| Formula | System | Method | Remark | Result |
|---|---|---|---|---|
| initially clean GaN(10-10) after adsorption of 12.2 Cl atoms per nm² | 0.99 nm² supercell | r2SCAN+rVV10 | a rebuilt layer, which a real surface needn't reach | number of cleaved back bonds in the supercell 16 |
| (0001) face of hexagonal-phase La2O3 after hydroxylation, with OH at an areal density of 10.0 nm⁻² | surface O atom (bonded to 3 La, and to Al of the adsorbate; 0.4 Å below the adsorbate-free surface's top heavy atom) beside the adsorbed product of the step O-H* + O-AlMe2* → (O)2AlMe* + CH4 (earlier: AlMe3 monomer binds at O-H and loses Me as CH4), 0.83 nm⁻² coverage | r2SCAN on r2SCAN+rVV10 geometries | one of several forms of this termination; the surface is metastable, as it has a lower form; the product may have lower forms | O Bader charge (ground state) -1.53 e |